First-principles data

Be$_{4}$CdTe$_{5}$ (I$\bar{4}$m2), uniaxial strain ∥ [001]: -1.6% by r²SCAN -> strain energy per atom 1.328 meV per atom, σ$_{uniaxial}$ (tensile > 0) -1.054 GPa
BaCaCu$_{4}$In$_{2}$ (Pmm2) by PBEsol -> aggregate compressional wave velocity V$_{P}$ 3.447 km/s, transverse sound velocity v$_{t}$ of the polycrystalline aggregate 1.719 km/s, elastic-constant Debye temperature T$_{D}$ 209.2 K
Ni3Sb (Pm-3m) by r²SCAN -> a 3.692 angstrom, mass density 9.828 g cm⁻³, mean nearest-neighbour distance 2.611 angstrom, Sb–neighbour distance averaged over the 12 closest atoms 2.611 angstrom
Cd$_{5}$OTe$_{4}$ (I$\bar{4}$m2) by r²SCAN -> average volume per atom 30.0 Å³ per atom
NbMoSeTe$_{3}$ (P3m1), -1.5% equibiaxial strain in (0001) by r²SCAN -> electronic DOS in a window of about ±0.2 eV centered on the Fermi energy 0.261 states/eV per atom, spin polarization near E$_{F}$ -30.65 %, maximum spin magnetic moment on a single atom 0.548 Bohr magnetons
YZr$_{2}$N$_{3}$ (I4/mmm), +0.5% equibiaxial strain in (001) by PBEsol (remark: without LO-TO splitting) -> highest-frequency Γ mode without LO–TO splitting 515 cm⁻¹
Ni$_{2}$Zn$_{2}$Ge (P$\bar{3}$m1) by r2SCAN-L (remark: doubtful: the average over energy may be far from the value at the Fermi level itself, and can even change the other way) -> electronic DOS in a window of about ±0.2 eV centered on the Fermi energy 0.452 states/eV per atom
PdNi2Ga (P4/mmm), +1.6% biaxial strain in the (110) plane, other dimensions held by HSE06 (remark: doubtful: it relaxed to a cell whose proportions differ from the given one's by over 8%) -> electronic DOS in a window of about ±0.2 eV centered on the Fermi energy 0.264 states/eV per atom, spin polarization near E$_{F}$ 5.51 %, maximum spin magnetic moment on a single atom 0.814 Bohr magnetons, strain energy per atom 6.965 meV per atom, mean in-plane normal stress in the tension-positive convention 5.176 GPa